Simulation summary

crystal  space group  case  method  remark  result
NaTiPO₅  C2/c  -  r2SCAN  -  E_f -2.86 eV/atom
Mg3Sc2O6  R3m  -  r2SCAN+rVV10  -  hole effective mass (harmonic mean over directions) 1.399 m_e
Fe₃Co₄Pd₃  P3m1  -  EAM (force field)  without LO-TO splitting  top zone-centre optical mode 285 cm-1
HfSn2S5Se  Cm  at 1.5 GPa  TASK  -  hole effective mass (harmonic mean over directions) 0.655 m_e
C₅OsSe₅  C2/c  -  r2SCAN  doubtful: it includes the strain energy of another functional's geometry  E_f 0.93 eV/atom
ordered Cd₀.₂Zn₀.₈Se₀.₆Te₀.₄  Cm  -  PBEsol  -  lowest q = 0 optical phonon frequency ν_opt (minus sign if imaginary) 35.43 cm-1
WMn2In  P4/mmm  -  PBEsol  -  cell length a 3.028 Å; c 6.114 Å; calculated density 12.10 g/cm^3; mean nearest-neighbour (NN) spacing 2.585 Å
Gd₂MoO₂  I4/mmm  -  PBEsol  -  cell length a 3.887 Å; c 12.58 Å; calculated density 7.730 g/cm^3; mean nearest-neighbour (NN) spacing 2.481 Å; shortest O–neighbor distance in the first coordination shell 2.250 Å; d_max from O to its first coordination shell 2.250 Å